| Formula | Space group | Method | Mean distance between the Y site and its first-shell neighbors [Å] |
|---|---|---|---|
| Y7InO12 | Pm | r2SCAN | 2.376 |
| Y2PdSn3 | Cm | r2SCAN | 3.434 |